Computed values

a-Ga-Zn-O (cation ratio Ga:Zn = 1:5), O atom (bonded to 2 Ga and 2 Zn; to 1 Ga and 3 Zn without the defect; 2.31 Å from the defect) at an O vacancy (charge 0; the missing O was bonded to 2 Ga and 1 Zn; nearest metals Ga at 1.3 Å, Ga at 1.5 Å, Zn at 2.6 Å, Zn at 3.1 Å and Zn at 3.1 Å)
functional: r²SCAN
remark: such values missed their lab check; a learned potential made the glass
quadrupole coupling C_Q of ¹⁷O: -3.73 MHz
field-gradient asymmetry η: 0.67

diamond cubic silicon, substitutional Bi dopant adjacent to a substitutional S dopant (Bi_Si–S_Si), charge 0, spin 1/2, about Cs symmetry, nucleus: Si with 4 Si at 2.35 to 2.37 Å, 3.73 Å from the atom with the most spin, mean of 2 alike
functional: DD-PBE0 on HSE06 geometries
remark: probably depends on the cell's size
net spin on the atom (in its Voronoi cell): 0.015 electrons